Simulation summary

tetragonal Fe₄Ni₅ (space group #139) was studied in DFT-HSE06 (remark: doubtful: it includes the strain energy of another functional's geometry), where its formation energy from the elements equals -0.17 eV/atom. monoclinic Ta₅Cu (space group #12) was studied in DFT-HSE06 (remark: doubtful: it includes the strain energy of another functional's geometry), where its formation energy from the elements equals 0.08 eV/atom. Al3B4N7 (space group R3m) was studied in WC (remark: doubtful: it includes the strain energy of another functional's geometry), where its formation energy from the elements equals -1.04 eV/atom. TaTiNb5V5 (space group P2/m) was studied in PET-OMAD-S (machine-learned potential), where its formation energy from the elements equals 0.08 eV/atom. Within DFT-r2SCAN, MnAuAg (space group I4mm) (remark: doubtful: it includes the strain energy of another functional's geometry) is found to have a formation energy from the elements of -0.17 eV/atom. Within PET-OMat-S (machine-learned potential), orthorhombic PdPt₅CoAl₂ (space group #42) is found to have a formation energy from the elements of -0.57 eV/atom. rhombohedral MgCr₅Te₆Se₂ (space group #160) was studied in DFT-PBEsol, where its formation energy from the elements equals -0.24 eV/atom. Within DFT-PBEsol, tetragonal Ca₄Mg₄SiGe₃ (space group #107) is found to have a formation energy from the elements of -0.54 eV/atom. Within DFT-r2SCAN, Au5Sn4 (space group I4/m) (remark: doubtful: it includes the strain energy of another functional's geometry) is found to have a formation energy from the elements of -0.01 eV/atom. LaAl3O6 (space group C2/c) was studied in MS1 (remark: doubtful: it includes the strain energy of another functional's geometry), where its formation energy from the elements equals -3.26 eV/atom. monoclinic BeHg₂ZnSeTe₃ (space group #6) was studied in DFT-HSE06, where its formation energy from the elements equals -0.42 eV/atom. Within r2SCAN+SOC, tetragonal LaCu₂P₂ (space group #139) is found to have a formation energy from the elements of -0.84 eV/atom. orthorhombic La₅CoAu₂ (space group #55) was studied in OFR2 (remark: doubtful: it includes the strain energy of another functional's geometry), where its formation energy from the elements equals -0.50 eV/atom. Within DFT-PBEsol, monoclinic Ru₄NiAl₄Ge (space group #8) is found to have a formation energy from the elements of -0.64 eV/atom. orthorhombic Au₄Ag₃ (space group #71) was studied in MS-PBEl (remark: doubtful: it includes the strain energy of another functional's geometry), where its formation energy from the elements equals -0.06 eV/atom. Within DFT-r2SCAN, Bi2InSbTe6 (space group Imm2) (remark: doubtful: it includes the strain energy of another functional's geometry) is found to have a formation energy from the elements of -0.07 eV/atom.